r2SCAN+rVV10 gives an O atom (in COS; bonded to C, and to Hf of the surface; accepting an H bond from O) of reacted COS (turned into CHO2S (with OH from the slab, on Hf)) on monoclinic HfO2(-111) hydroxylated to 2.3 bridged and 2.3 terminal OH groups/nm² (adsorbed at an areal density of 0.76/nm²) (remark: other products may be lower) an interatomic distance between bonded O and C atoms of 1.25 Å, a length of the O-Hf bond to the substrate of 2.21 Å, a H···acceptor distance of the hydrogen bond accepted from O of 2.05 Å and a vertical offset Δz from the highest non-H atom of the pre-adsorption surface of 0.1 Å.

HSE06 on r2SCAN+rVV10 geometries predicts that wurtzite GaN with Li on 2.08% of the cation sites and Si on 4.17% of the cation sites (stress-free, one quasi-random Ga45Si2LiN48 cell, uniform polarization reversal through the layered hexagonal structure) has a calculated band-gap energy (at the transition state) of 2.7 eV.

harmonic transition-state theory on optB88-vdW//rev-vdW-DF2 predicts that the elementary step CH3CH(CH3)OH* → CH3CH(CH3)O* + H* on CO-covered Ir(111) with 7.8 preadsorbed CO per nm² (supercell area of 1.03 nm²) (remark: the same calculation in rev-vdW-DF2 missed its lab check on clean surfaces' barriers; the layer rearranges into a higher form than its reference, and a lower one may exist; any barrier to entering the layer is left out; may be too fast, as any rise to the separated fragments isn't counted) has a log10 of the reactive sticking coefficient at 300 °C, neglecting site blocking by the layer of -5.8.

HSE06-D3(BJ)//r2SCAN+rVV10 with a CCSD(T) cluster correction predicts that the etch step (*O)SiF(CH3)2 + HF(g) + NH3(g) → *OH + NH3(g) + SiF2(CH3)2(g) (HF breaking the last Si-O back bond, with NH3 as the proton's relay) on OH-terminated SiO2(101) (α-cristobalite, single silanols, 4.9 OH nm⁻²) (cell area 1.63 nm²) (remark: r2SCAN+rVV10 missed its lab check on barriers; a barrierless path may exist; a higher saddle may lie on the way; a proton is already shared or passed in the adsorbed state) has an activation energy from the adsorbed state of 1.01 eV and an effective activation energy E_a,eff (largest rise from any state to any subsequent state, desorption included) of 1.67 eV.

PBE0-D3(BJ)/SMD//B3LYP-D4 predicts that the aqueous oxidation of the Si-P bond of SiH2(OH)-PH2 (a cluster model of phosphorus-doped silicon) by H2O2 with HCl (microsolvated by 3 additional waters, 1 M etchant with its components preassociated, oxidation via a stepwise route) (remark: this method missed its lab check) has a maximum Gibbs energy rise from the reactants or any minimum to a later transition state at 25 °C of 82.2 kJ/mol and a log10 of the per-bond transition state theory rate in s⁻¹ at 25 °C with 1 M preformed etchant complex of -1.6.

HSE06 on r2SCAN geometries gives an O atom (bonded to 1 In and 2 Ga; 2.04 Å from the defect) at an O vacancy (charge +2; the missing O was bonded to 2 In and 1 Ga; nearest metals In at 2.1 Å, In at 2.7 Å, Ga at 3.0 Å, Ga at 3.0 Å and Ga at 3.2 Å) in In-Ga-O in the amorphous phase (In:Ga at. ratio 1:1) (remark: such values missed their lab check; a learned potential made the glass; includes a lasting rearrangement of the glass) a ¹⁷O C_Q of -5.41 MHz.

HSE06 on r2SCAN geometries predicts that an In atom (neighbours O at 2.10, 2.13, 2.16, 2.17 and 2.47 Å; nearest metal Ga at 2.96 Å; 2.15 Å from the defect) with the most spin in its sphere at an O vacancy with one H 2.9 Å away (charge 0; as H on metal; the missing O was bonded to 3 In and 1 Ga; the metals nearest to the vacant site are In at 1.8 Å, In at 2.2 Å, Ga at 2.2 Å, In at 3.4 Å and In at 3.6 Å) in amorphous InGaZnO4 (remark: not checked against measurements; a learned potential made the glass; it may ionize in a larger cell; this method's Ga and In couplings were 30 to 70% too small in two measured radicals; the isotropic part lacks core polarization; this form is never the stable one in HSE06) has a ¹¹⁵In isotropic hyperfine coupling constant of 1970 MHz, a weakest principal hyperfine coupling to the indium-115 nucleus of 1914 MHz, a ¹¹⁵In hyperfine interaction along the principal axis of second-strongest coupling of 1919 MHz and a ¹¹⁵In hyperfine coupling tensor principal component (largest in magnitude) of 2078 MHz.

hybrid DFT (HSE06) predicts that the Pd_Hf defect in HfZrO4 (P21) (ordered compound, μ_i set to the pure elements) (remark: a hybrid suits this metal reservoir poorly; not checked against measurements) has a formation energy (E_F = E_g/2) of 10.19 eV, a thermodynamically stable charge state at E_F = E_VBM + E_g/2 of -2 e, a defect formation energy at the valence band maximum (q = +2) of 9.67 eV, a defect formation energy at the valence band maximum (q = +1) of 10.36 eV, a defect formation energy at the valence band maximum (q = 0) of 11.20 eV and a defect formation energy at the valence band maximum (q = -1) of 13.18 eV.

DFT (r2SCAN) predicts that a Ga atom (bonded to 4 O; 2.57 Å from the defect) at interstitial H (charge +1; as a hydroxyl; nearest metals Ga at 2.5 Å, Ga at 2.6 Å, Ga at 2.6 Å, Zn at 2.7 Å and In at 2.8 Å) in amorphous In-Ga-Zn oxide (In:Ga:Zn = 2:3:1) (remark: not checked against measurements; a learned potential made the glass; without the cell's charged background, about 0.2 eV higher per unit of positive charge; with the core hole its sign may differ) has an initial-state Ga 1s binding energy relative to the average for gallium in the defect-free film of 0.35 eV and an initial-state ΔBE(Ga 1s) vs. the same atom without the defect of 0.32 eV.

transition-state theory with Eckart tunneling on ωB97M-V//ωB97X-D3(BJ) predicts that the gas-phase formation of Mo(PH2)Cl4 and HCl from MoCl5 and PH3 by protonolysis (remark: this method missed its lab check on rates) has a log10 of the per-collision reaction probability at 100 °C in the high-pressure limit of -12.8, a log10 of the per-collision reaction probability at 200 °C in the high-pressure limit of -11.1, a log10 of the per-collision reaction probability at 300 °C in the high-pressure limit of -10.0 and a log10 of the per-collision reaction probability at 400 °C in the high-pressure limit of -9.2.

RPBE on r2SCAN geometries predicts that dissolved In in MoC (P-6m2) (rich limits set by the pure elements or spontaneous vacancies, ignoring other compounds) (remark: the same calculation in r2SCAN missed its lab check; this route is in doubt) has a Mo-rich equilibrium activation enthalpy of diffusion via V_Mo, with its most stable site as the zero of energy of 8.23 eV, a Q (V_C mechanism, equilibrium, Mo-rich, from the most stable site) of 7.04 eV, a Q (V_Mo mechanism, equilibrium, C-rich, from the most stable site) of 7.87 eV and a C-rich equilibrium activation enthalpy of diffusion via V_C, with its most stable site as the zero of energy of 8.15 eV.

HSE06-D3(BJ) on r2SCAN+rVV10 geometries predicts that a bilayer of SnSSe (Se-Sn-S from the bottom) on PtSe2 in AbC CbA stacking (sites lettered from the bottom, anions in capitals, strained to a common lattice) (remark: not checked against measurements; sensitive to the layer spacing, which this method didn't relax) has a total energy relative to the AbC AcB stacking of 132.50 meV per unit cell.